* tetragonal TiReFeIr in P4mm, no. 99, on the lattice of TiReFeCo: LDA average nearest-neighbor distance ⟨dNN⟩ 2.459 Å, average of the 14 shortest interatomic distances from the Ir site 2.708 Å
* orthorhombic W2TiVO8 in Pmmm, no. 47, +5.4% shear strain between [010] and [001]: PBE average nearest-neighbor distance ⟨dNN⟩ 1.983 Å, smallest first-neighbour distance of vanadium 1.987 Å, longest V bond length in the first coordination shell 1.997 Å